monoclinic CuBeSeTe (Cc) by r²SCAN => cell volume per atom 21.1 Å³ per atom
tetragonal ZnAu₂Pt (P4mm), Ni_Zn, 1 in 8 by PBEsol (remark: doubtful) => ΔE_sub 0.79 eV
Zr2WGe2 (P4/mbm) by r2SCAN+SOC => cell volume per atom 17.8 Å³ per atom
Sc2Ir3Rh3B4 (P2/m), Pd substituting for Rh (site 1 of 3), 1 in 6 by PBEsol => ΔE_sub 0.48 eV
trigonal ZrHf₄Se₈Te₂ (P3m1), neutral V_Se (site 5 of 8), 45-atom cell, from the pure elements by PET-MAD-S 1.6 (machine-learned potential) (remark: doubtful: it includes the strain energy of another functional's geometry) => formation energy E_f 3.04 eV
trigonal Cd₃S₂Te (P3m1) by r²SCAN => a-axis length 4.311 Å, lattice constant c 10.60 Å
tetragonal ZrNiGeAs (P4/nmm), Al_Ni, 1 in 8 by PET-OMat-S (machine-learned potential) => ΔE_sub 0.21 eV
L12 Pt3In (Pm-3m) by HSEsol => D(E) averaged from about 0.4 eV below to about 0.4 eV above E_F 0.537 states/eV per atom